## Ti<sub>2</sub>PdZn (110) (P4/mmm, #123), film thickness 6.8 Å
rev-vdW-DF2 results
electron work function: 4.5 eV

## Ge<sub>3</sub>As<sub>4</sub> (P-43m, #215)
PBE results
calculated band-gap energy: 0.2 eV

## ordered Cs<sub>0.25</sub>K<sub>0.75</sub>F (Pm-3m, #221)
PBEsol results
average electron effective mass: 0.50 m₀

## WMo2S6 (Cm), sheet, 1 layer
PBE+D3(BJ) results
energy of cleavage: 0.5 J/m^2